First-principles data

formula	symmetry	system	theory	remark	result
Sc4Ge2N	I4/mmm	C substituting for N, 1 in 5	optB88-vdW	doubtful: it includes the strain energy of another functional's geometry	energy of substitution 2.46 eV
NiInSb(110)	F-43m	4.4-Å-thick slab	PBEsol	doubtful	E_vac − EF 4.38 eV
Rh2Pd3	-	(0001) film, about 11 Å thick ({111} on the underlying cubic axes), with Co for the outermost Rh	r²SCAN	-	DOS within ~0.2 eV of EF 1.056 states/eV per atom; spin polarisation in the vicinity of the Fermi level -69.35 %; largest local magnetic moment (spin contribution) 2.218 Bohr magnetons
Al7InPAs7	Cm	neutral arsenic vacancy (site 4 of 5), simulation box of 32 atoms	DD-RSH-CAM	-	calculated largest gap near EF 0.368 eV; calculated ε(lowest unoccupied) − ε(highest occupied) 0.000 eV
YLuSb2O8	C2	-	SevenNet-0 (machine-learned potential)	-	V/N 12.5 Å3/atom
Bi4Pt3Te2	P31m	substitutional bromine impurity at the tellurium site, 1 out of 6	PET-OMAD-S (machine-learned potential)	-	energy of substitution 0.18 eV
Pd2CsF5	C2/c	neutral fluorine vacancy (site 1 of 2), simulation box of 32 atoms	r²SCAN	-	DOS within ~0.4 eV of EF 0.264 states/eV per atom
Bi2ScSbSe6	-	two-dimensional crystal	r²SCAN	doubtful	ionization energy 5.93 eV
PbSnGe4Si10	Amm2	-	mBJ	-	threshold energy for strong absorption (10 per micrometer) 2.289 eV; reflectance (589 nm) 39.74 %; refractive index at 589 nm 4.400; extinction coefficient at 589 nm 0.220; refractive index at 193 nm 1.020; extinction coefficient at 193 nm 2.576
Ru2Si	Pnma	substitutional lead impurity at the ruthenium site (site 1 of 2), 12.5% Pb-doped	vdW-DF-cx	-	DOS within ~0.4 eV of EF 0.680 states/eV per atom
NaH4AsO5	P21/m	substitutional nitrogen impurity at the oxygen site (next to 1 As and 3 H), 5% N-doped	r2SCAN+SOC	-	total magnetic moment per cell 0.962 Bohr magnetons; largest absolute orbital contribution to an atom's magnetic moment 0.001 Bohr magnetons
CuPt8	I4/mmm	-	SevenNet-l3i5 (machine-learned potential)	-	C44 82.99 GPa; largest normal-mode wavenumber at the simulation cell's Brillouin-zone center 160.7 cm-1; Poisson's ratio from the Hill-averaged bulk and shear moduli 0.375; speed of sound (longitudinal, polycrystalline) 3.882 km/s; transverse wave speed cT in a polycrystalline solid 1.737 km/s; Debye temperature ΘD from the average sound velocity 234.7 K